First-principles data

According to r2SCAN+SOC, triclinic GaInZnTe<sub>2</sub>Se<sub>2</sub> (space group P1, #1) has a Δ<sub>SO</sub> of 0.61 eV, a spin-orbit-induced spin splitting in the valence band of 0.00 meV, a linear spin-splitting coefficient for holes of 0.20 eV Å, a conduction-band spin splitting of 6 meV and a spin-splitting parameter α of the conduction band of 0.30 eV Å.
At the DFT (r2SCAN) level, rhombohedral Co<sub>2</sub>La<sub>5</sub>B<sub>6</sub> (space group R-3m, #166) shows a magnitude of e²qQ/h at the B site of 0.510 MHz and a highest ν<sub>NQR</sub>(B) of 0.255 MHz.
At the DFT (r2SCAN) level, hexagonal Mn<sub>12</sub>Nb<sub>2</sub>P<sub>7</sub> (space group P-6, #174) shows a nearest-neighbour Mn–P distance of 2.28 angstrom and a nearest-neighbour Nb–P distance of 2.70 angstrom.
At the r2SCAN+rVV10 level, rhombohedral IrCs<sub>4</sub>H<sub>6</sub> (space group R-3c, #167) shows a mean Bader charge on cesium atoms of 0.63 e, a mean Bader charge on iridium atoms of 0.10 e and a mean Bader charge on hydrogen atoms of -0.44 e.
According to r2SCAN+rVV10, NaScCl4 (space group Pbcn) has a single-crystal elastic constant C11 of 28.8 GPa, a single-crystal elastic constant C12 of 15.2 GPa, a single-crystal elastic constant C13 of 16.7 GPa, a single-crystal elastic constant C22 of 40.6 GPa, a single-crystal elastic constant C23 of 18.9 GPa and a single-crystal elastic constant C33 of 51.9 GPa.
According to DFT (r2SCAN), hexagonal Zn<sub>3</sub>NiY<sub>10</sub> (space group P6<sub>3</sub>/mmc, #194) has an atomic volume of 26.7 Å3/atom.
At the hybrid DFT (HSE06) level, triclinic C<sub>8</sub>H<sub>12</sub>FNO<sub>4</sub>S (space group P-1, #2) shows a calculated E<sub>gap</sub> of 4.60 eV.
According to DFT (r2SCAN), tetragonal PdNi<sub>3</sub>Ca<sub>2</sub>Ge<sub>4</sub> (space group P-4m2, #115) (remark: metallic, and in good metals electrons carry most of the heat) has a ratio of bulk modulus to shear modulus of 2.67, a longitudinal speed of sound of 4.92 km s⁻¹, a S-wave velocity V<sub>S</sub> of 2.46 km s⁻¹, an average acoustic velocity of 2.76 km s⁻¹, a characteristic Debye temperature Θ of 321 K and a κ<sub>L</sub>,min of 0.84 W/m·K.
According to DFT (r2SCAN), rhombohedral Al<sub>7</sub>Cu<sub>2</sub>Y<sub>2</sub>Ca (space group R-3m, #166) has an E<sub>f</sub> of -0.48 eV per atom.
According to DFT (r2SCAN), monoclinic ZrHfS (space group C2/m, #12) has an average volume of hafnium atoms by Bader partitioning of 20.4 Å^3, an average volume of zirconium atoms by Bader partitioning of 18.7 Å^3 and an average volume of sulfur atoms by Bader partitioning of 20.4 Å^3.
At the DFT (r2SCAN) level, tetragonal Ga<sub>6</sub>ScLa (space group P4/mmm, #123) shows an E<sub>f</sub> of -0.47 eV per atom.
According to DFT (r2SCAN), tetragonal Ir<sub>2</sub>TaTiLa (space group I-4m2, #119) has a magnitude of e²qQ/h at the Ti site of 27.3 MHz, a highest ν<sub>NQR</sub>(Ti) of 5.84 MHz, a V<sub>zz</sub> at the Ta nucleus of 20.3 ×10²¹ V/m², an EFG asymmetry parameter η at the Ta site of 0.00, a magnitude of e²qQ/h at the Ta site of 1556 MHz and a highest ν<sub>NQR</sub>(Ta) of 334 MHz.